DFT results

| formula | space group | case | functional | remark | result | expt. |
|---|---|---|---|---|---|---|
| Ga14AlWO24 | P1 | - | r²SCAN | - | shear modulus 76 GPa; Young's modulus 199 GPa | - |
| Sc3RhO6 | R-3 | - | HSE06 | - | formation energy -3.04 eV per atom | - |
| InCuSiSe₄ | I4̄, #82 | - | r2SCAN+rVV10 | - | shear modulus 21 GPa; Young's modulus 54 GPa | - |
| ZnCu₂SiTe₂S₂ | C2, #5 | - | r²SCAN | - | formation energy -0.41 eV per atom | - |
| InCd₂Pt | P6₃/mmc, #194 | - | r2SCAN+rVV10 | - | shear modulus 34 GPa; Young's modulus 92 GPa | - |
| (103)-oriented PtCoTi surface | I4mm, #107 | - | r²SCAN | - | surface energy 2.16 J/m² | - |
| Rh₂HfGd | P4/mmm, #123 | - | r²SCAN | - | volume 18.8 Å³ per atom | - |
| Ag₂BaSiTe₄ | I222, #23 | - | r2SCAN+rVV10 | - | volume 31.5 Å³ per atom | - |
| AgMo2SbO8 | C2/m | - | r2SCAN+rVV10 | - | formation energy -1.73 eV per atom | - |
| BSe | R3̄m, #166 | - | HSE06 | - | calculated band gap 2.64 eV | - |
| Ga₂Si₂O₇ | C2/c, #15 | - | r2SCAN+rVV10 | - | density-of-states mass of the electrons 0.41 mₑ; density-of-states mass of the holes 7.08 mₑ; electrons' least distance to the next band, among the states near their edge 1.93 eV; electron mass in the lightest direction 0.38 mₑ; electron mass in the heaviest direction 0.47 mₑ; distance from the electrons' edge to the other spin's 0.00 eV | - |
| Sr4MoO6 | R-3c | compare: mixture | PBEsol | - | volume in PBEsol 14.73 Å³ per atom; formation energy in PBEsol -2.608 eV per atom; largest moment on an atom in PBEsol 0.85 μB | - |
| alpha-Al₂BaGe₂ | - | - | RPBE | - | adsorption energy of H by RPBE -0.57 eV | - |
| (012)-oriented AuLa₂ surface | Pnma, #62 | - | r²SCAN | - | surface energy 0.92 J/m² | - |
| Al₈Mn₂Li | Cm, #8 | - | r²SCAN | - | elongation of the equilibrium shape 1.02; flatness of the equilibrium shape 1.1; share of the equilibrium shape on its main form of face 21 %; mean surface energy of the equilibrium shape 1.17 J/m²; formation energy of a 5 nm particle -0.027 eV per atom; sphericity of the equilibrium shape 0.94 | - |
| t-HfO₂ | - | - | r2SCAN+rVV10 | - | bulk modulus 210 GPa | HfO2 (PbCl2 type, Pnma): bulk modulus = 340 GPa |
| (112)-oriented Ga₄NiCa surface | Cmcm, #63 | - | r²SCAN | on (112), next to Ni | barrier to splitting adsorbed H2 in r2SCAN 0.02 eV | - |
| HgPd₁₂Th₃ | Im3̄m, #229 | - | r²SCAN | - | magnetic moment 0.00 μB per atom | - |
| 4H-SiC | - | manganese incorporated on the silicon sublattice | r2SCAN, against HSE06's band edges | - | defect's donor level, below the conduction-band bottom 1.67 eV; defect's acceptor level, above the valence-band top 1.94 eV; defect's deepest level, from the nearer band edge 1.47 eV | - |
| Zn₂Ge₃O₈ | P4₃32, #212 | - | derived from HSE06, and from the study of self-trapping (r2SCAN, with the carrier's self-interaction removed), with any spin-orbit correction | - | calculated band gap, with any spin-orbit shift, less the depth of the self-trapped hole's level 2.76 eV | - |
| (213̄0)-oriented BiPd surface | P6₃/mmc, #194 | - | r²SCAN | - | work function 4.33 eV | - |
| Ni₅CaSb₃ | Cmcm, #63 | - | r²SCAN | - | shear modulus 23 GPa; Young's modulus 63 GPa | - |
| (111̄)-oriented RhNb surface | P2/m, #10 | - | r²SCAN | - | surface energy 2.41 J/m² | - |
| Y₆TeO₁₂ | R3̄, #148 | - | r²SCAN | - | bulk modulus 154 GPa | - |
| Cu₆₃V | Fm3̄m, #225 | - | r²SCAN | - | largest atomic moment 2.00 μB; magnetisation 0.05 T; size of the spin polarisation at Fermi level 4 %; lead of parallel spins over the best other order 95 meV per magnetic atom | - |
| rutile-type RhO₂ | - | - | r²SCAN | - | density 7.18 g/cm³; cohesive energy 4.66 eV/atom; states at Fermi level 0.436 per eV per atom | density = 7.2 g/cm³ (tetragonal, 298 K) |
| Sn₄S₅ | I4/m, #87 | - | HSE06+D3 | - | magnetic moment 0.00 μB per atom | - |
| Ca2BiCrO6 | P21/c | - | r2SCAN+rVV10 | - | magnetic moment 0.00 μB per atom | - |
| Al₅Mg | P6/mmm, #191 | - | r2SCAN+rVV10 | - | volume 18.5 Å³ per atom | - |
| wurtzite InP | - | - | r²SCAN | - | formation energy -0.37 eV per atom | InP (sphalerite, F-43m): formation enthalpy = -22 kcal/mol (298 K) |
| (202̄5)-oriented Al₃ZnZr₂ surface | R3̄m, #166 | - | r²SCAN | - | work function 3.84 eV | - |
| (101̄4)-oriented Sc₂GeS surface | R3̄m, #166 | - | r²SCAN | - | work function 4.01 eV | - |